First-principles data

Compound; Symmetry; Case; Method; Calculated Eg [eV]; expt.
(101̄1)-oriented AlB2-type TaB₂ surface; -; 8.3-Å-thick slab; v2-sregTM; 0.00; bulk TaB2 (P6/mmm): band gap 0 eV (metallic, no gap)
Ca₂Sn₂Se₃S; I4/mmm; -; HSE; 0.00; -
Li2RaSnSe4; I-42m; (100) surface, 10.7 Å film; HSE; 2.90; -
(010)-oriented Y₂PdGe surface; Amm2; 3.9-Å-thick slab; HSE12; 0.31; -
Ti2Ir3Sn2; R3m; (11-20) surface, 11.0 Å film; BEEF-vdW; 0.00; -
Sr2PdCuAs2; P-6m2; (11-20) surface, 8.4 Å film; HSE; 0.00; -
(101)-oriented YGeS surface; P4/nmm; 10.3-Å-thick slab; rMS-RPBEl; 0.00; -
(010)-oriented Sr₂Cu₂HfSe₅ surface; C2/m; 6.0-Å-thick slab; rev-vdW-DF2; 0.00; -
GeAsSe; C2/m; nanosheet, 2 ML; HISS; 1.51; -
Sr₂ZnSeO₆; Fm3̄m; -; HSE; 2.02; -
(100)-oriented Zr₂PtSi₂Ge surface; Pmn2₁; 8.1-Å-thick slab; HSE; 0.00; -
Rb2TeO2F4; C2/m; (110) surface, 20.7 Å film; HISS; 6.23; -
Al₈N₄AsP₃; Cm; -; HSE; 0.75; -
Y3Se; C2/m; -; r²SCAN; 0.00; -
CaAg₂In; -; slab cut parallel to the (101̄0) plane, roughly 8 angstroms thick, using the ordered phase's crystallographic axes, outermost silver atoms replaced by zinc; HISS; 0.00; -
SnGeS2; P21/c; -; LAK; 1.49; -